Calculated properties

With PBEsol, we obtain for Ba<sub>2</sub>PbZr<sub>3</sub>O<sub>9</sub> in No. 123 (external pressure of 7.5 GPa) (remark: doubtful) a hole effective mass m<sub>h</sub>* harmonically averaged over directions of 1.558 m_e.

With AM05, we obtain for Ir2P in Fm-3m a C44 of 53.44 GPa, a Voigt-Reuss-Hill Poisson ratio ν<sub>VRH</sub> of 0.348, an isotropic aggregate V<sub>P</sub> of 5.236 km/s, a S-wave velocity of the polycrystalline material of 2.525 km/s and a θ<sub>D</sub> from elastic constants of 350.5 K.

With PBE, we obtain for InGa<sub>2</sub>Al<sub>3</sub>N<sub>6</sub> in No. 8 ((010)-plane biaxial strain: +2.4%) a distance from gallium to the furthest atom in its first coordination sphere of 2.087 angstrom and a relative change in the (010) interplanar spacing of -1.296 %.

Calculations on ordered Ga<sub>0.5</sub>Al<sub>0.5</sub>P in No. 8 (+2.4% [010] uniaxial strain) with r²SCAN yield a hole effective mass m<sub>h</sub>* harmonically averaged over directions of 0.374 m_e, a strain energy per atom of 5.130 meV/atom and a tension-positive uniaxial stress of 3.341 GPa.